DFT results

| Compound | Space group | System | Theory | Remark | Result |
|---|---|---|---|---|---|
| zinc metasilicate | Ibam, no. 72 | - | PBEsol | - | calculated maximum bandgap in the neighbourhood of the Fermi energy 3.455 eV; calculated E<sub>gap</sub> (HOMO-LUMO) 3.455 eV |
| Sc<sub>3</sub>BIn | R-3m, no. 166 | - | LDA | doubtful | average DOS within approximately ±0.4 eV of the Fermi level 0.844 states/eV per atom |
| Mg<sub>3</sub>RuC<sub>4</sub> | Immm, no. 71 | - | PBEsol | - | atomic volume 11.0 Å3/atom |
| TiHf3NbC5 | Cm | neutral Ti-on-Hf antisite (site 1 of 3), 30-atom cell | optB88-vdW | - | average DOS within approximately ±0.4 eV of the Fermi level 0.222 states/eV per atom |